Pb3Zn3Se5Te (P3m1, #156) by r²SCAN => mean atomic volume 30.9 Å³/atom
Ta3Mn7FeAl (P3m1, #156) by SevenNet-0 (machine-learned potential) => formation enthalpy -0.25 eV per atom
RbKMoCl4Br2 (C2, #5), under uniaxial strain of -2.4% in the [001] direction by HSE06 => computed VBM–CBM gap 1.23 eV
MoO3 (molybdic oxide) (Cmcm, #63), under uniaxial strain of +1% in the [100] direction by rev-vdW-DF2 => strain energy 1.655 meV/atom, uniaxial stress σ (positive in tension) 4.489 GPa